DFT-r2SCAN predicts that delafossite LaCuO2 (R-3m) has an optical dielectric constant calculated with r2SCAN of 4.57. DFT-r2SCAN gives ordered Cs₀.₅Rb₀.₅NbO₃ (R3m) an atomic volume of 14.5 A^3/atom. DD-r2SCANH with spin-orbit coupling gives Cu₂ZrBr₆ (Cm) an excess of the smallest direct bandgap over the fundamental bandgap at the DD-r2SCANH level of 0.05 eV. DFT-HSE06 predicts that PtThO (P4/nmm) has an atomic volume of 18.1 A^3/atom. DFT-r2SCAN gives Mn3GeH (Pm-3m) a ΔHf of -0.14 eV/atom. optB86b-vdW predicts that TeSe₂ (C2/m) has a net spin moment of 0.00 μB per atom. r2SCAN, from the Fermi surface predicts that ThCr2Si2-type LaNi₂As₂ has an average Drude plasma frequency of 4.25 eV. DFT-r2SCAN predicts that YVO₄ (I4₁/amd) has a ΔHf of -3.29 eV/atom. DFT-r2SCAN gives Ru2NbGa (I4/mmm) an atomic volume of 14.6 A^3/atom. DFT-r2SCAN predicts that PbCdS₂ (R3̄m) has a net spin moment of 0.00 μB per atom. strained cells' stresses (r2SCAN+D3) gives Ca3TeBr4 (P-3m1) (temperature: 300, carriers: holes, doping: 19) a longitudinal elastic constant supplied to AMSET of 33 GPa. r2SCAN+rVV10 gives CdSb₂S₃I₂ (C2/m) (remark: or more) a largest principal effective mass of holes of 50 m_e. DFT-HSE06 predicts that cubic PbTiO3 (Pm-3m) has a net spin moment of 0.00 μB per atom. DFT (LDA) gives NaCaScF₆ (P3) (compare: mixture) a theoretical LDA band gap of 6.64 eV. DFT-r2SCAN gives LaBiSe3 (Pnma) a ΔHf of -1.36 eV/atom. DFT-r2SCAN predicts that half-Heusler HfCoSb (F4̄3m) has an atomic volume of 18.3 A^3/atom. r2SCAN+rVV10 predicts that BaIn2Sb2 (P-6m2) has a net spin moment of 0.00 μB per atom. DFT-r2SCAN predicts that BaPd₂Bi₂ (P4/nmm) has a ΔHf of -0.69 eV/atom. DFT-HSE06 gives LiYC (P4/nmm) a net spin moment of 0.00 μB per atom. DFT-PBEsol gives BaMg2PbSn (P4/nmm) a phonon-limited electrical resistivity at 300 K in the lowest-resistivity direction of 14.27 μΩ cm, an electrical resistivity anisotropy ratio (max/min) of 38.10, an electron-phonon resistivity at 77 K in the Ziman approximation of 4.67 μΩ cm, a phonon-limited TCR at 300 K of 0.343 % per K, a Drude transport lifetime τtr at T = 300 K of 13.0 fs and a Drude plasma frequency ωp from PBEsol of 4.22 eV. DD-r2SCANH with spin-orbit coupling predicts that NbO₂I (Ama2) has an excess of the smallest direct bandgap over the fundamental bandgap at the DD-r2SCANH level of 0.23 eV. PBEsol with the coupling to phonons gives La₃Ga (Pm3̄m) an electronic heat capacity coefficient γel of 38.23 mJ/(mol K²). DFT-PBEsol gives La3AlCl3 (Pm-3m) a bulk resistivity at room temperature of 25.2 μΩ cm. r2SCAN, for the best-conducting or the mean polarisation predicts that PdSn₂ (Fm3̄m) has a ħω_p of the lowest plasmon (most conductive polarisation or polarisation average) of 13.35 eV.